First-principles data

## Ir(111)-(2×2) with 0.25 ML of O in fcc sites, C atom (in C5H4N; bonded to H and 2 C; one of 3 alike) of reacted pyridine (split into C5H4N (on Ir and O) and H (on Ir)), surface coverage 0.98 nm⁻²
r2SCAN+rVV10 results
remark: other products may be lower
bond length C-H: 1.08 Å
shortest bond length C-C: 1.37 Å
longest bond length C-C: 1.41 Å
height above the adsorbate-free surface's top heavy atom: 2.9 Å

## non-crystalline In-Zn oxide of metal composition In:Zn = 2:1, O atom (bonded to 2 In and 2 Zn; 2.98 Å from the defect) at an O vacancy holding two H (charge 0; as two H on metals; the missing O was bonded to 2 In and 2 Zn; nearest metals In at 2.1 Å, Zn at 2.2 Å, Zn at 2.3 Å, In at 2.3 Å and Zn at 3.3 Å)
LAK on r2SCAN geometries results
remark: such values missed their lab check; a learned potential made the glass
quadrupole coupling C_Q of ¹⁷O: 2.24 MHz

## amorphous mixed oxide of indium, gallium and zinc in the atomic proportions 2:1:2, Zn atom (bonded to 4 O; 3.15 Å from the defect) at an O vacancy holding two H (charge +2; as one H on metal and a hydroxyl; the missing O was bonded to 2 In, 1 Ga and 1 Zn; nearest metals Zn at 1.9 Å, In at 2.2 Å, Ga at 2.4 Å, In at 2.6 Å and Zn at 3.2 Å)
r²SCAN results
remark: not checked against measurements; a learned potential made the glass; without the cell's charged background, about 0.2 eV higher per unit of positive charge; with the core hole its sign may differ
initial-state Zn 1s binding-energy shift (relative to its element's mean in the defect-free film): 0.23 eV
initial-state Zn 1s binding-energy shift (relative to the same atom without the defect): 0.33 eV

## Al on a Ni site at the Σ5 (210)[001] symmetric tilt grain boundary of CaF2-type NiSi2, solute on the Ni site 1.4 Å away from the interface plane, boundary area of 1.30 nm² per solute atom
r²SCAN results
remark: not checked against measurements
segregation energy from a substitutional site in bulk NiSi2 (negative if bound): -1.96 eV

## antiparallel SnS2 homobilayer with the stacking sequence AbC AcB, biaxially strained by +2%, stacking written from the bottom layer up, anion sites capitalized
optB86b-vdW results
remark: not checked against measurements; sensitive to the choice of valence shells
interlayer spacing between the facing atomic planes: 2.892 Å

## tetragonal P42/nmc ZrO2 with Gd substituting 12.5% of the cation sites and charge-compensating vacancies on 3.12% of the O sites, in-plane lattice fixed to the polar phase's (111) plane at +2% biaxial strain, most stable orientation of this phase, one Zr28Gd4O62 special quasirandom structure
DFT-LDA results
remark: the same calculation in r2SCAN+rVV10 missed its lab check; the tetragonal cell is distorted, and is tetragonal only on average
mean static permittivity (at fixed strain): 35.7
static permittivity normal to the film (at fixed strain, with its fourfold axis at about 55° to the film's normal): 25.9
lowest principal static permittivity (at fixed strain): 25.4
middle principal static permittivity (at fixed strain): 35.6
highest principal static permittivity (at fixed strain): 46.1

## scandium trialuminide (Pm-3m, no. 221), off-center Ir on the Sc site
GGA-PBEsol results
remark: not checked against measurements
formation energy relative to that of Ir's most stable site (extreme Al-rich limit, where a native defect costs no energy): 0.03 eV
formation energy relative to that of Ir's most stable site (extreme Sc-rich limit, where a native defect costs no energy): 3.41 eV
formation energy relative to that of Ir's most stable site (chemical potentials midway between their two extremes): 1.72 eV

## gas-phase ion-pair formation e⁻ + AlMe(NEt2) → Al(NEt2)⁺ + CH3⁻ + e⁻
ωB97M-V//ωB97X-D3(BJ) results
remark: not checked against measurements
thermochemical threshold energy at 0 K: 9.16 eV

## gas-phase reaction SbMe2(nPr) → SbMe2 + nPr
ωB97M(2)//PBE0-D3(BJ) results
bond dissociation enthalpy at 298 K: 244.4 kJ/mol

## bare W(110), ordered monolayer of the thiol C11H24S (R-SH → RS* + ½ H2, R = undecyl), 4.04 molecules per nm², 2 per cell
BEEF-vdW on rev-vdW-DF2 geometries results
remark: this kind of calculation missed its lab check; such changes were mostly too negative
change in work function on coating: -1.92 eV

## InGaZnO4 in the amorphous phase, Zn atom (bonded to 4 O; 2.81 Å from the defect) at an O vacancy holding two H (charge +2; as one H on metal and a hydroxyl; the missing O was bonded to 3 In and 1 Zn; nearest metals In at 2.0 Å, In at 2.3 Å, In at 2.4 Å, Zn at 2.4 Å and Zn at 3.0 Å)
r²SCAN results
remark: not checked against measurements; a learned potential made the glass; without the cell's charged background, about 0.2 eV higher per unit of positive charge; with the core hole its sign may differ
initial-state Zn 1s binding-energy shift (relative to its element's mean in the defect-free film): -0.16 eV
initial-state Zn 1s binding-energy shift (relative to the same atom without the defect): 0.14 eV

## HF-induced splitting of SiH3-GeH3 (SiGe model cluster) at its Si–Ge bond under aqueous conditions, 3 extra explicit H2O, [etchant] = 1 M, associative pathway
DLPNO-CCSD(T)/CBS//B3LYP-D4 plus ωB97M-V/SMD solvation results
remark: this method missed its lab check
Gibbs energy of the reactant complex relative to the separated reactants (25 °C): 31.0 kJ/mol
Gibbs energy of the first transition state relative to the separated reactants (Si-F forms and 2 H transfers, 25 °C): 90.0 kJ/mol
Gibbs energy of the intermediate relative to the separated reactants (adduct, 25 °C): 88.9 kJ/mol
Gibbs energy of the second transition state relative to the separated reactants (Si-Ge breaks and 2 H transfers, 25 °C): 95.4 kJ/mol
Gibbs energy of the product complex relative to the separated reactants (25 °C): -43.6 kJ/mol

## the gas-phase dissociative electron attachment e⁻ + Pt(CO)2(CNMe) → Pt(CO)2 + CNMe⁻ (as loosely held pieces), CNMe: methyl isocyanide
B2GP-PLYP-D3(BJ)//ωB97X-D3(BJ) results
remark: not checked against measurements
thermochemical threshold energy at 0 K: 1.43 eV

## V_In–2H complex near the interface of a-Al2O3 on a-In3GaZn2O8, d_int = 2.3 Å (in a-In3GaZn2O8, from interface #1)
HISS results
remark: one site in one model; a metastable level in HSE06; the glass itself may hold the carrier; the same calculation in HSE06 missed its lab check
transition level above valence band of amorphous In3GaZn2O8 (+1/0): 3.04 eV

## SiCO glass without hydrogen (carbon content 9 at.%, represented by Si42C10O64), reaction Si-C + NH3 → Si-NH2 + H-C of one molecule with one Si-C bond, at one 1.89 Å bond picked as typical, with the attacked Si bonded to 3 O and 1 C, and the leaving C to 4 Si at angles of 107°, 114° and 117° to the bond, before the molecule comes
r2SCAN+rVV10 results
remark: the glass is a bond-switching model
Bader charge of the attacked Si: 3.14 e
Bader charge of the leaving C: -2.74 e

## reaction Ru(Me-amd)(CO)* → Ru(Me-amd)* + CO* on Ru(10-15), Me-amd: N,N'-dimethylacetamidinate
optB88-vdW//rev-vdW-DF2 results
remark: the same calculation in rev-vdW-DF2 missed its lab check
activation barrier from the adsorbed reactant: 0.10 eV